Calculated properties

formula & space group & method & DMFT magnetic-ion character of the band-edge states (lesser of the two edge values, 0 if there is no gap or a broad band defines it) [%] & mean persistent Fe moment (DMFT) [μB] \\
\hline
Fe$_{6}$Ga$_{2}$Al & No. 12 & r²SCAN+DMFT at 600 K with a fixed double counting & 0.00 & 1.52 \\